Compound, System, Functional, Initial-state Rh-O bond length for the ligand that is lost [angstrom], Summed Wiberg-Mayer bond order to the departing ligand, QTAIM charge of the leaving ligand in the reactant [e], Vertical electronic dissociation energy (unrelaxed fragments) [kJ/mol]
gas-phase reaction Rh(hfac)(cod) → Rh(cod) + hfac, "cod: 1,5-cyclooctadiene, hfac: hexafluoroacetylacetonato", PBE0-D3(BJ), 2.054, 0.63, -0.71, 508
gas-phase reaction Rh(thd)(CO)2 → Rh(CO)2 + thd, "thd: 2,2,6,6-tetramethyl-3,5-heptanedionato", PBE0-D3(BJ), 2.017, 0.64, -0.59, 496